Computed values

According to hybrid DFT (HSE06), neutral Al_Pt (5-fold site) in lanthanum platinum aluminum silicide (LaPt2AlSi) (P4/nmm) (40-atom cell) has a D(E) averaged from about 0.4 eV below to about 0.4 eV above E_F of 0.484 states/eV per atom.
According to DFT-LDA, Sn_Al (site 1 of 2) in scandium aluminum nitride (ScAlN2) (P3m1) (1 in 8) has a theoretical largest energy gap near the Fermi level of 2.739 eV and a theoretical HOMO-LUMO energy gap ΔE_HL of 0.000 eV.
At the optB88-vdW level, HfNb3C2N2 (010) (Cm) (7.7 Å film) (remark: doubtful: it includes the strain energy of another functional's geometry) shows an E_surf of 3.2 J m⁻².
At the hybrid DFT (HSE06) level, a neutral Ca interstitial in Ca2Rh3NiGa4 (P-4m2) (30-atom cell, from the pure elements) (remark: doubtful: it includes the strain energy of another functional's geometry) shows a formation enthalpy of 3.3 eV.
At the DFT (PBEsol) level, neutral V_Hf (site 1 of 2) in hafnium zirconium molybdenum carbide (Hf2Zr2MoC5) (R3m) (30-atom cell) shows a D(E) averaged from about 0.4 eV below to about 0.4 eV above E_F of 0.404 states/eV per atom.
At the DFT (r2SCAN) level, manganese palladium phosphide (MnPdP) (P4/nmm) shows a D(E) averaged from about 0.2 eV below to about 0.2 eV above E_F of 0.331 states/eV per atom, an electron spin polarization in an energy window around E_F of -35.32 % and a maximum local spin moment of 2.251 μ_B.
At the DFT-LDA level, Ni7Si (Fm-3m) shows a D(E) averaged from about 0.4 eV below to about 0.4 eV above E_F of 1.359 states/eV per atom, an electron spin polarization in an energy window around E_F of -28.13 % and a maximum local spin moment of 0.468 μ_B.
At the r2SCAN+rVV10 level, a sheet of WMo2S3Te3 (Cm) (1 layer) shows a cleavage energy of 0.4 J m⁻².
At the r2SCAN+rVV10 level, magnesium zirconium nitride (MgZrN2) (I41/amd) shows a theoretical smallest direct gap of 0.977 eV.
At the hybrid DFT (HSE06) level, Tl3SeF (P21/m) shows a theoretical smallest direct gap of 1.491 eV.
According to HSE06+D3, antimony selenobromide (P3m1) has a volume per atom of 30 Å³ per atom.
According to WC, the (10-10) surface of lithium osmium fluoride (LiOsF6) (R-3) (4.6 Å film) has a net spin moment of 0.4 Bohr magnetons per atom.